Computed values

* SiGe (F-43m) with Al replacing 3.12% of the Ge atoms (7.3×10²⁰ cm⁻³), chemically ordered alloy, periodic neutral impurities, r2SCAN lattice of the undoped host, spin-orbit coupling neglected: HSE06 on r²SCAN geometries (remark: not checked against measurements) energy of the conduction valley at L relative to the band edge (undoped host) 0.427 eV, change on doping in the energy of the conduction valley at L relative to the band edge 0.025 eV
* gas-phase dissociative ionization e⁻ + Co(acac) → Co + acac⁺ (rearranged) + 2 e⁻, acac: acetylacetonato: r²SCAN-D4//ωB97X-D3(BJ) (remark: not checked against measurements) thermochemical threshold energy at 0 K 12.28 eV
* wurtzite ZnO in #186, Na_Zn-H_i associate, charge 0, Cs symmetry, local vibrational mode: the highest of 4, mainly a stretch of O-H: DFT (r2SCAN) share of the mode's kinetic energy (on the defect's H) 0.94, share of the mode's kinetic energy (on an O 0.97 Å from the defect's H) 0.06, angle of the motion from the c axis (for the defect's H) 73 degrees
* amorphous mixed oxide of indium, gallium and zinc in the atomic proportions 1:3:2, O atom (bonded to 2 In and 1 Ga; 3.19 Å from the defect) at an O vacancy (charge 0; the missing O was bonded to 1 In, 1 Ga and 1 Zn; nearest metals Zn at 1.5 Å, Ga at 1.6 Å, In at 2.5 Å, Ga at 3.1 Å and Ga at 3.1 Å): HSE06 on r²SCAN geometries (remark: such values missed their lab check; a learned potential made the glass) quadrupole coupling C_Q of ¹⁷O 5.21 MHz
* pristine Si(100) in the p(2×2) buckled-dimer reconstruction after an uptake of 8.5 F atoms nm⁻², recoil ejection of SiF2 from the surface, COM kick to SiF2 along the outward normal, 2 Si-Si bonds to slab, group's Si at depth 1.49 Å from topmost atom, A_cell = 1.18 nm², T = 0 K: DFT (r2SCAN) (remark: this method missed its lab check on differences between elements' cohesive energies) frozen-atom removal energy (to take neutral SiF2 far away with every atom frozen) 3.44 eV
* hydroxylated α-Al2O3 substrate, (0001) face, bridging OH site density 15.3 nm⁻², reaction O-H* + Si2Cl6 → O-Si(SiCl3)Cl2* + HCl (first ligand exchange; SiCl3 = trichlorosilyl), periodic surface cell, 1.37 nm²: r²SCAN+rVV10 (remark: a more strongly bound state lies off this path) zero-point correction to the activation barrier (from the adsorbed state) -0.03 eV
* amorphous InGaZnO4, In atom (neighbours O at 2.09, 2.11, 2.14, 2.20, 2.23 and 2.37 Å; nearest metal In at 3.02 Å; 4.89 Å from the defect) at an O vacancy (charge +1; the missing O was bonded to 1 Ga and 2 Zn; nearest metals Zn at 1.8 Å, Zn at 2.6 Å, Ga at 3.5 Å, Zn at 3.6 Å and Zn at 3.6 Å): LAK on r²SCAN geometries (remark: not checked against measurements; a learned potential made the glass; it may ionize in a larger cell; the isotropic part lacks core polarization; this form is never the stable one in HSE06) isotropic ¹¹⁵In hyperfine coupling 28.8 MHz, principal ¹¹⁵In hyperfine value (smallest in size) 27.4 MHz, principal ¹¹⁵In hyperfine value (middle in size) 27.7 MHz, principal ¹¹⁵In hyperfine value (largest in size) 31.2 MHz
* La_Hf–V_O pair at the 180° (010) DW in polar o-phase HfO2 (Pca2_1), tetragonal mode preserved across the wall, polar layers in registry, q = +1, defect pair at (0, 0, 0) and (0.25, -0.25, -0.25) in the nonpolar parent cell, 3-fold coordinated O site, one pair per 53 Å² of wall: r²SCAN+rVV10 (remark: the defect changes its form as the wall passes) shortest bond of La (in its preferred domain) 2.26 Å, Bader charge of La (in its preferred domain) 2.11 e
* self-supporting (101)-cut sheet of tetragonal anatase (I41/amd) TiO2 made up of 4 layers of cations, 2×1 supercell, 2 H2O adsorbed on each surface per 39 Å² cell: r²SCAN+rVV10 (remark: not checked against measurements; sensitive to the arrangement of H; the k-mesh can miss a band edge) ionisation energy (mean of both faces) 6.58 eV, electron affinity (mean of both faces) 3.92 eV, calculated band gap (counting any surface states) 2.65 eV
* homogeneous gas-phase silylation step WOF4 + SiH4 → WO(SiH3)F3 + HF: r²SCAN-D4//ωB97X-D3(BJ) (ωB97X-V for some structures) (remark: not checked against measurements) activation enthalpy at 298 K (from separated reactants, singlet path) 175.9 kJ/mol
* a bilayer of α-In2Se3 (fourfold side down) on α-In2Se3 (fourfold side up) in AcBbA BcCaB stacking, under a vertical pressure of 2 GPa, sites lettered from the bottom, anions in capitals: DFT (LDA) (remark: not checked against measurements; a layer's own planes slip at some shifts, so it may keep its form only by symmetry) valence band maximum relative to the vacuum above -6.519 eV, conduction band minimum relative to the vacuum above -6.024 eV
* gas-phase dissociation CrO2HEt⁻ (rearranged) → CrO2H + C2H5⁻: ωB97M-V//ωB97X-D3(BJ) (remark: not checked against measurements; unsure, as CCSD(T) disagrees; the double hybrid and the other functionals disagree) dissociation energy at 0 K 5.29 eV
* adlayer of Cp on Al-terminated θ-CuAl2(001), cell cross-section 1.83 nm^2: r²SCAN+rVV10//rev-vdW-DF2 (remark: not checked against measurements) mean formation energy per adsorbate (0.5 per nm², against CH4(g) and H2(g)) 5.75 eV, mean formation energy per adsorbate (1.1 per nm², against CH4(g) and H2(g)) 5.76 eV, mean formation energy per adsorbate (1.6 per nm², against CH4(g) and H2(g)) 5.77 eV, mean formation energy per adsorbate (2.2 per nm², against CH4(g) and H2(g)) 5.78 eV, mean formation energy per adsorbate (2.7 per nm², against CH4(g) and H2(g)) 5.75 eV, mean formation energy per adsorbate (3.8 per nm², against CH4(g) and H2(g)) 6.14 eV
* Dy2O3 in Ia-3, interstitial Al: hybrid DFT (HSE06) (remark: a lower state may be missing; this method missed its lab check) highest stable charge 3 e, lowest stable charge -1 e
* W (110), bare, reaction [C4H10O3P]H* + Hf(OtBu)4 → [C4H10O3P]Hf(OtBu)3* + tBuOH (Hf(OtBu)4 = tetrakis(tert-butoxo)hafnium) at a full inhibitor layer of butylphosphonic acid (bound by BuPO3H2 → PC4H10O3* + ½ H2; 5.4 per nm²), less one molecule per cell,, at a gas pressure of 10 Pa, in a 1.48 nm² simulation cell: transition-state theory on optB88-vdW//r²SCAN+rVV10 (remark: not checked against measurements; a higher saddle may lie on the way; an inhibitor lifts off the surface, over an unknown barrier; an unconfirmed saddle; the reference layer relaxed to a lower form; with estimated vibrations) Arrhenius activation energy of the reaction from the adsorbed state (250 °C) 0.83 eV, log10 of the rate constant of the reaction from the adsorbed state in s⁻¹ (250 °C) 1.8, log10 of the reaction probability per collision (250 °C) -9.1
* AuAl in #11, migration of a lattice Au atom into a neighboring V_Au site, initial site Au 2e (first neighbor Al, 2.59 Å), final site equivalent by symmetry, jump distance 2.93 Å, fractional Δx = -0.38, Δy = -0.5, Δz = -0.01, lattice angle β = 92°: RPBE (remark: not checked against measurements) energy barrier 0.70 eV